DFT results

At the HSE06 ΔSCF on r2SCAN+rVV10 geometries level, a C atom (in a molecule with no bond to the surface; bonded to H, 2 C and Mo; one of 12 alike) of intact adsorbed Mo(C6H6)2 on silanol-terminated SiO$_2$ (α-cristobalite, (101) face) with 4.9 single ≡Si–OH sites per nm² (surface coverage 0.61 nm⁻²) (remark: not checked against measurements) shows a core-level C 1s binding-energy shift (relative to C bonded to H, 2 C and Mo in gaseous Mo(C6H6)2) of 0.09 eV.